{"formula": "C16H12Se2", "sg": "P21, no. 4", "xc": "rVV10", "remark": "doubtful", "directionally averaged hole effective mass (harmonic mean) [m_0]": 3.751}
{"formula": "MgZn5Se2Te4", "sg": "P3m1, no. 156", "case": "+2.4% biaxial (0001) strain at constant perpendicular cell length", "xc": "HSE06", "calculated direct gap E_g,dir [eV]": 1.625, "directionally averaged hole effective mass (harmonic mean) [m_0]": 0.339, "energy relative to the unstrained structure [meV per atom]": 10.58, "avg. in-plane stress (+ = tension) [GPa]": 2.481}
{"formula": "Ti2CSn", "sg": "Ama2, no. 40", "xc": "PBEsol", "V/N [Å3/atom]": 18}
{"formula": "CrSeS", "sg": "P3m1, no. 156", "xc": "rev-vdW-DF2", "density of states within about 0.2 eV of the Fermi energy [states/eV per atom]": 0.588, "average Fermi velocity [10⁵ m/s]": 3.252, "spin polarization near the Fermi level [%]": 76.49, "Hill-averaged shear modulus G_H [GPa]": 27.35, "aggregate Young's modulus Y (VRH) [GPa]": 69.01, "elastic tensor component C11 [GPa]": 121.3}